Simulation summary

Crystal  Case  Method  Remark  Result
substitutional S on the W sublattice at the (211) twin boundary in C11b WSi₂  A = 0.85 nm² per solute  DFT-r2SCAN  not checked against measurements  Rice-Wang ΔW_sep per solute, most favorable free-surface site on either side of the fracture (< 0 embrittling) -3.33 eV; Δ(2γ_int), solute at its most stable site on either fracture surface -0.62 J/m²; surface binding energy of the solute with respect to a substitutional site in bulk WSi₂, most stable site on either fracture surface, negative for binding -5.69 eV
trifluoroacetylacetone (enol) adsorbed on α-cristobalite SiO2(101) with 2.4 OSiMe3 and 2.4 OH per nm²  coverage 0.61 per nm², reacted: C6H8O2F3 (with CH3 from the surface, on Si), 1 O-H bond opened and 1 O-H bond formed  ωB97M-V//r²SCAN+rVV10  not checked against measurements; one of several forms of this termination; other products may be lower  reactive adsorption energy from the gas (negative if exothermic) -1.77 eV
gaseous InCl3  name: indium trichloride  ωB97M-V//ωB97X-D3(BJ)  not checked against measurements  first vertical ionization energy 11.90 eV; AIE 11.01 eV; EA (vertical) 1.07 eV; AEA 2.43 eV; VDE of the anion 3.48 eV
the gas-phase dissociation V(OH)4 → V(OH)3 + OH  -  r²SCAN-D4//ωB97X-D3(BJ)  not checked against measurements  dissociation energy at 0 K 4.18 eV